According to r2SCAN+rVV10 on rev-vdW-DF2 geometries, an ordered monolayer of the aminosilane C10H17NSi (O-H* + R-SiMe2(NMe2) → O-SiMe2R* + HNMe2, R = phenyl) on α-quartz SiO2(10-10) with 7.6 vicinal silanols per nm² (2.55 molecules per nm², 2 per cell) (remark: not checked against measurements) has an average reaction energy per adsorbate (uncoated surface and gas as reference, negative = favourable) of -0.92 eV.
According to harmonic transition-state theory on RPBE//rev-vdW-DF2, the reaction Ir(Me-amd)(CO)2* → Ir(CO)2* + Me-amd* on Ir(111) precovered with 1.9 Me-amd per nm² (1.61 nm² cell, Me-amd: N,N'-dimethylacetamidinate) (remark: DFT didn't follow the whole path; may be too fast, as any rise to the separated fragments isn't counted; the reactant is unbound in this method, so this means little) has a decadic logarithm of the forward rate coefficient in s⁻¹ at 200 °C of 13.0, a decadic logarithm of the forward rate coefficient in s⁻¹ at 300 °C of 13.1 and a decadic logarithm of the forward rate coefficient in s⁻¹ at 400 °C of 13.1.
At the r2SCAN+rVV10//rev-vdW-DF2 level, N$_2$H$_4$* dissociation to 2 NH$_2$* on Pt(111) (remark: the same calculation in rev-vdW-DF2 missed its lab check; only an estimate, as no saddle converged) shows an activation energy from the adsorbed reactant of 0.61 eV and an E$_a$,app (from the gas-phase reactant) of -1.14 eV.
At the optB88-vdW//rev-vdW-DF2 level, atomic F adsorbed on Al/Cu-terminated θ-CuAl2(101) (remark: the same calculation in rev-vdW-DF2 missed its lab check on binding energies) shows a free energy of adsorption with harmonic vibrational contributions at 200 °C and 10 Pa of -4.48 eV, a free energy of adsorption with harmonic vibrational contributions at 300 °C and 10 Pa of -4.28 eV and a free energy of adsorption with harmonic vibrational contributions at 400 °C and 10 Pa of -4.08 eV.